{"formula": "isolated slab with 6 metal-atom layers built from bulk ferroelectric Pca21 ZrO2 in the (111) orientation", "case": "polar axis c, with 1 × (OH⁻ added on the positive face and H⁺ added on the negative face), doped with 1 Si for Zr per 46 Å² cell, dopants in the outermost cation layer at the polarization's positive face", "xc": "r2SCAN+rVV10", "remark": "not checked against measurements", "dissolution energy of SiO2 (α-cristobalite) with formation of monoclinic ZrO2 [eV per Si]": 0.655}
{"formula": "a free-standing (101) film of 6 cation layers cut from tetragonal (P42/nmc) Hf0.5Zr0.5O2", "case": "indexed on a 3.6 × 3.6 × 5.2 Å cell, Hf and Zr in alternate planes, 1×2 cell, bare, doped with 1 Si for Hf per 90 Å² cell, dopants in the second cation layer at the face with the lower vacuum level before doping", "xc": "PBEsol on r2SCAN+rVV10 geometries", "remark": "not checked against measurements", "dissolution energy of SiO2 (α-cristobalite) with formation of monoclinic HfO2 [eV per Si]": 0.553, "doping-induced change in the work function difference between faces (initially higher vacuum-level face minus initially lower) [eV]": 0.18}
{"formula": "freestanding (111)-oriented monoclinic HfO2 (P21/c) thin film with a thickness of 6 cation layers", "case": "clean surfaces, 1 substitutional Si for Hf in a 49 Å² lateral cell, dopants in the outermost cation layer", "xc": "PBEsol on r2SCAN+rVV10 geometries", "remark": "not checked against measurements", "dissolution energy of SiO2 (α-cristobalite) with formation of monoclinic HfO2 [eV per Si]": 0.397, "change in E_vac(dopant side) − E_vac(far side) due to doping [eV]": 0.31}